## amorphous-phase Zr<sub>2</sub>Al<sub>2</sub>O<sub>7</sub>, reaction Al-O + H2O → Al-OH + H-O of one molecule with one Al-O bond, at one 1.79 Å bond picked for a low product, with the attacked Al bonded to 4 O, and the leaving O to 2 Al and 1 Zr at angles of 112° and 135° to the bond, in the product
r2SCAN+rVV10 results
remark: a learned potential made the glass; other bonds change too; the molecule falls apart with no barrier; the attacked bond doesn't fully break
Bader charge on the attacked Al atom: 2.51 e
net atomic charge of the leaving O from Bader analysis: -1.50 e
partial charge (Bader) on the molecule's O: -1.38 e
partial charge (Bader) on the transferred H: 0.64 e

## amorphous-phase MgAl<sub>2</sub>O<sub>4</sub>, reaction Al-O + H2O → Al-OH + H-O of one molecule with one Al-O bond, at one 1.82 Å bond picked as typical, with the attacked Al bonded to 5 O, and the leaving O to 2 Al and 1 Mg at angles of 98° and 116° to the bond, in the product
r2SCAN+rVV10 results
remark: a learned potential made the glass; other bonds change too; the molecule falls apart with no barrier
Bader charge on the attacked Al atom: 2.49 e
net atomic charge of the leaving O from Bader analysis: -1.54 e
partial charge (Bader) on the molecule's O: -1.49 e
partial charge (Bader) on the transferred H: 0.65 e

## amorphous-phase Al<sub>2</sub>O<sub>3</sub>, reaction Al-O + HBr → Al-Br + H-O of one molecule with one Al-O bond, product of attack at the Al of one AlO4 unit, on a typical 1.79 Å bond whose leaving O was shared by 3 Al at 125° and 134° to it
r2SCAN+rVV10 results
remark: a learned potential made the glass; other bonds change too; the molecule falls apart with no barrier
Bader charge on the attacked Al atom: 2.46 e
net atomic charge of the leaving O from Bader analysis: -1.54 e
partial charge (Bader) on the molecule's Br: -0.79 e
partial charge (Bader) on the transferred H: 0.65 e

## amorphous HfAl2O5, reaction Al-O + H2O → Al-OH + H-O of one molecule with one Al-O bond, at one 1.71 Å bond picked for a low transition state, with the attacked Al bonded to 4 O, and the leaving O to 2 Al and 1 Hf at angles of 123° and 128° to the bond, at the transition state
r2SCAN+rVV10 results
remark: a learned potential made the glass; other bonds change too; the attacked bond doesn't fully break
Bader charge on the attacked Al atom: 2.49 e
net atomic charge of the leaving O from Bader analysis: -1.53 e
partial charge (Bader) on the molecule's O: -1.45 e
partial charge (Bader) on the transferred H: 0.63 e

## amorphous Al3O3N, reaction Al-O + H2O → Al-OH + H-O of one molecule with one Al-O bond, at one 1.85 Å bond picked for a low transition state, with the attacked Al bonded to 4 O and 1 N, and the leaving O to 3 Al at angles of 132° and 139° to the bond, at the transition state
r2SCAN+rVV10 results
remark: a learned potential made the glass; other bonds change too; a higher saddle may lie on the way
Bader charge on the attacked Al atom: 2.49 e
net atomic charge of the leaving O from Bader analysis: -1.56 e
partial charge (Bader) on the molecule's O: -1.40 e
partial charge (Bader) on the transferred H: 0.63 e

## amorphous AlN, reaction Al-N + H2O → Al-OH + H-N of one molecule with one Al-N bond, at one 1.86 Å bond picked for a low product, with the attacked Al bonded to 4 N, and the leaving N to 4 Al at angles of 94°, 101° and 139° to the bond, in the product
r2SCAN+rVV10 results
remark: a learned potential made the glass; other bonds change too; the molecule falls apart with no barrier; the attacked bond doesn't fully break
Bader charge on the attacked Al atom: 2.43 e
net atomic charge of the leaving N from Bader analysis: -2.00 e
partial charge (Bader) on the molecule's O: -1.59 e
partial charge (Bader) on the transferred H: 0.36 e

## amorphous-phase Al<sub>2</sub>SiO<sub>5</sub>, reaction Al-O + HF → Al-F + H-O of one molecule with one Al-O bond, at one 1.8 Å bond picked as typical, with the attacked Al bonded to 4 O, and the leaving O to 1 Si and 2 Al at angles of 92° and 138° to the bond, before the molecule comes
r2SCAN+rVV10 results
remark: a learned potential made the glass
Bader charge on the attacked Al atom: 2.49 e
net atomic charge of the leaving O from Bader analysis: -1.67 e